the gas-phase dissociative ionization e⁻ + W(NH2)2 → W(NH2) + NH2⁺ + 2 e⁻; CCSD(T)//ωB97X-D3(BJ) (remark: not checked against measurements; a ground state's spin is unsure); E_th (thermochemical, 0 K): 15.01 eV
InGaZnO₄ with an amorphous structure, O atom (bonded to 3 Ga and 1 Zn; 3.86 Å from the defect) at interstitial H (charge -1; as a hydroxyl; nearest metals Ga at 2.3 Å, In at 2.4 Å, Ga at 2.4 Å, Ga at 2.6 Å and In at 3.0 Å); LAK on r2SCAN geometries (remark: such values missed their lab check; a learned potential made the glass; metals trap two of the electrons, and in HSE06 such forms are almost never as stable as charge +1; includes a lasting rearrangement of the glass); NQCC C_Q for ¹⁷O: -2.96 MHz
bare Cu(111) versus amorphous SiO2 with 4.1 OH per nm², initial uptake of isopropoxodimethylaluminium after the inhibitor bis(dimethylamino)dimethylsilane (100 Pa; a full layer wherever it stays), precursor at 10 Pa; transition-state theory on r2SCAN+rVV10 (no better than guessing on published processes) (remark: this method missed its lab check on sticking probabilities; first steps on ideal surfaces, not a film's selectivity; one patch of a glass that a learned potential made; the reference surface relaxed to a lower form; the slab has a lower form; this approach missed its lab check on selectivity; uptake on Cu(111) may be too high; uptake on SiO2 is rough); orders of magnitude by which uptake on Cu(111) is faster than on SiO₂ at 150 °C: 0.3; orders of magnitude by which uptake on Cu(111) is faster than on SiO₂ at 250 °C: 1.5; orders of magnitude by which uptake on Cu(111) is faster than on SiO₂ at 350 °C: 2.4
gas-phase reaction e + ZrO(OH) → Zr(OH) + O⁺ + 2e; PBE0-D3(BJ)//ωB97X-D3(BJ) (remark: not checked against measurements); E_th (thermochemical, 0 K): 21.56 eV
Si–Si bond cleavage by aqueous OH⁻ at the (100)-like SiH(OH)-Si edge site of the H-terminated Si10 cage cluster, 3 additional explicit H₂O, etchant at 1 mol L⁻¹, associative reaction path; LC-ωPBE-D3(BJ)/SMD//B3LYP-D4 (remark: this method missed its lab check); G_rel of the product complex (25 °C, reference: infinitely separated reactants): -65.1 kJ/mol
m-hafnium oxide, Coᵢ center, charge 0, spin 1/2, about C1 symmetry, nucleus: O with 1 Co at 2.01 Å and 3 Hf at 2.12 to 2.16 Å, 2.01 Å from the atom with the most spin; hybrid DFT (HSE06); isotropic hyperfine interaction with the oxygen-17 nucleus: -15.3 MHz; b(¹⁷O) in A∥ = a + 2b: -4.47 MHz; nuclear quadrupole coupling constant of ¹⁷O: -1.73 MHz; asymmetry parameter η: 0.67; integrated spin magnetization in the atom's Voronoi volume: 0.014 electrons; PAW-sphere s spin population of the atom: 0.002 electrons
a-In–Ga–Zn–O with cation ratio In:Ga:Zn = 2:1:2, Ga atom (neighbours O at 1.81, 1.83 and 1.86 Å; H at 1.66 Å; nearest metal Zn at 3.02 Å; 1.63 Å from the defect) at an O vacancy holding one H (charge +1; as H on metal; the missing O was bonded to 1 In, 1 Ga and 1 Zn; nearest metals Ga at 1.6 Å, Zn at 2.0 Å, In at 2.4 Å, Zn at 3.5 Å and Zn at 3.7 Å); HSE06 ΔSCF on r2SCAN geometries (remark: not checked against measurements; a learned potential made the glass; without the cell's charged background, about 0.2 eV higher per unit of positive charge); Ga 2p binding energy relative to the average for gallium in the defect-free film: 0.47 eV
the gas-phase dissociation Si(NEtMe)(OMe)3⁺ → Si(OMe)3 + NEtMe⁺ (rearranged); ωB97M-V//ωB97X-D3(BJ) (remark: not checked against measurements); energy change on dissociation at 0 K: 2.02 eV
ScCp2Cl* + AlH(CH₃)₂* → ScCp2* + AlH(CH₃)₂Cl* on the Al/Sc-terminated Al₃Sc(111) surface; rev-vdW-DF2 (remark: this method missed its lab check; the path may rise further; only an estimate, as no saddle converged; further bonds break past the saddle); transition-state energy relative to the separately adsorbed reactants: 0.67 eV
amorphous SiO₂ with 4.1 OH per 100 Å² of surface, reaction O-H* + Hf(MeCp)2Me(OMe) → O-Hf(MeCp)2(OMe)* + CH4 (Hf(MeCp)2Me(OMe) = methoxo(methyl)bis(methylcyclopentadienyl)hafnium) at a full inhibitor layer of trimethoxy(propyl)silane (bound by Si(nPr)(OMe)3 + H* → SiC5H13O2* + CH4O; 2.8 per nm²), 1.45 nm² periodic slab model; optB88-vdW//r2SCAN+rVV10 (remark: not checked against measurements; a structure isn't fully relaxed; from a constrained structure, not a true saddle; one patch of a glass that a learned potential made; the slab has a lower form); energy of the transition state with respect to the separated reactants: 3.27 eV; energy barrier with respect to the adsorbed state: 4.27 eV; inhibitor-induced shift in transition-state energy (inhibited minus uninhibited surface, each at its best site): 4.33 eV
initially clean diamond(100)-(2×1) with symmetric dimers after adsorption of 2.0 H atoms per nm², reaction H(g) → H(surface), in-plane supercell area: 1.01 nm2; RPBE//r2SCAN+rVV10 (remark: r2SCAN+rVV10 missed its lab check on metals; r2SCAN+rVV10's magnetism here may be an artefact); average reaction energy from zero to this coverage: -4.17 eV
antipolar Pbca-Hf₀.₅Zr₀.₅O₂ with 6.25% of the host cations replaced by germanium, coherent with the (001) plane of the polar phase at -1% biaxial strain, in its own most stable orientation, one SQS supercell (Hf₁₅Zr₁₅Ge₂O₆₄); r2SCAN+rVV10 (remark: not checked against measurements); shortest pseudocubic lattice parameter: 4.968 Å; middle pseudocubic lattice parameter: 5.059 Å; maximum pseudocubic lattice parameter: 5.225 Å
the reaction Al(N(CH3)2)2Br* → Al(N(CH3)2)Br* + N(CH3)2* on Al-terminated Al3Ti(110); r2SCAN+rVV10//rev-vdW-DF2 (remark: the same calculation in rev-vdW-DF2 missed its lab check); reaction barrier measured from the adsorbed reactant: 0.91 eV; TS energy vs. gas-phase reactant: -2.12 eV
(2,4-dimethylpentadienyl)(ethylcyclopentadienyl)ruthenium adsorbed on W(110), with half a layer of O in threefold hollows (2×1), 0.88 intact molecules per nm²; r2SCAN+rVV10; shortest H-W bond length between adsorbate and surface: 2.32 Å; maximum adsorption-induced Ru–C bond length change: 0.074 Å; maximum adsorption-induced C–H bond length change: 0.019 Å; largest adsorption-induced change in C-C bond length: -0.012 Å
gallium zinc oxide (amorphous, 5 Ga per 1 Zn), Ga atom (with a share of the trapped electrons; neighbours O at 1.90, 1.95 and 2.02 Å; nearest metal Ga at 2.48 Å; 2.84 Å from the defect) at interstitial H (charge -1; as a hydroxyl; nearest metals Ga at 2.5 Å, Ga at 2.6 Å, Ga at 2.6 Å, Ga at 2.7 Å and Ga at 2.8 Å); DFT (r2SCAN) (remark: such values missed their lab check; a learned potential made the glass; metals trap two of the electrons, and in HSE06 such forms are almost never as stable as charge +1); ⁷¹Ga quadrupolar coupling constant C_Q: -35.5 MHz; electric field gradient asymmetry parameter: 0.56
the aqueous cleavage of the Si-N bond of Si(OH)3-NHSiH3 (a cluster model of silicon nitride) by F⁻, 1 further explicit water, etchant at 1 mol/L, associative path; r2SCAN-D4/SMD//B3LYP-D4 (remark: this method missed its lab check; with so few waters the separated reactants lie too high, so the etchant seems too reactive; ωB97M-V's Si-N barriers are far below those from measured etch rates); ΔG‡ at 25 °C (maximum rise in G from the reactants or any prior minimum): 46.4 kJ/mol; log10 k (Eyring, per bond, k in s⁻¹, 25 °C, 1 M etchant): 4.7
the reaction Si3H8* → SiH3SiHSiH3* + H* on Si-terminated C54-TiSi2(111) precovered with 8.8 Si per nm², 1.36 nm² cell; optB88-vdW//rev-vdW-DF2 (remark: not checked against measurements); reaction energy E_rxn, non-interacting separate adsorbates: -0.62 eV
aqueous conversion of [GeCl2(OH)2(H2O)] (trigonal bipyramidal, singlet) to [GeCl2(OH)2] (tetrahedral, singlet), stoichiometry completed with H₂O(l); ωB97M-V/SMD//B3LYP-D4 with no outer waters (remark: not checked against measurements); standard free energy change ΔG° at 25 °C: -18.0 kJ/mol
a-In–Ga–Zn–O with cation ratio In:Ga:Zn = 1:1:2, 90 O atoms, defect-free quenched configuration #1; r2SCAN with semicore states (remark: such values missed their lab check; a learned potential made the glass); mean absolute C_Q(¹⁷O) (all sites): 3.51 MHz; mean oxygen-17 quadrupolar coupling magnitude C_Q for the 40 atoms with 3 metal nearest neighbours: 4.67 MHz; mean oxygen-17 quadrupolar coupling magnitude C_Q for the 50 atoms with 4 metal nearest neighbours: 2.59 MHz
P21/c ZrO₂ with 6.25% of the cations replaced by Si, coherent with the (111) plane of the polar phase at -1% biaxial strain, in its own most stable orientation, one SQS supercell (Zr₃₀Si₂O₆₄); DFT (PBEsol) (remark: not checked against measurements; the monoclinic phase is strongly distorted); calculated electronic band gap (counting any defect levels): 4.01 eV
free pair of neutral carbon and antimony atoms, lowest-energy state found, with respect to the isolated atoms; scalar-relativistic r2SCAN (remark: not checked against measurements); pair potential V(r) at r = 0.5 Å: 662.2 eV; pair potential V(r) at r = 0.6 Å: 375.8 eV; pair potential V(r) at r = 0.7 Å: 221.8 eV; pair potential V(r) at r = 0.8 Å: 136.2 eV; pair potential V(r) at r = 0.9 Å: 86.47 eV; pair potential V(r) at r = 1 Å: 55.17 eV
the gas-phase dissociative ionization e⁻ + BF3(py) → BF3 + pyridine⁺ + 2 e⁻, py: pyridine; ωB97M-V//ωB97X-D3(BJ) (remark: not checked against measurements); E_th (thermochemical, 0 K): 10.12 eV
diamond cubic Si (space group Fd-3m), Ge on Si's site next to interstitial C, charge -1, Cs symmetry, local vibrational mode: the highest of 2; DFT (r2SCAN); harmonic vibrational frequency shift on substituting ¹³C for the defect's ¹²C: -32.0 1/cm
β-Si₃N₄(0001) with 6.0 F and 6.0 NH per nm² and adsorbed NH₂, 0.67 intact molecules per nm²; HSE06-D3//r2SCAN+rVV10 (remark: not checked against measurements); adsorption energy (negative if bound): -0.34 eV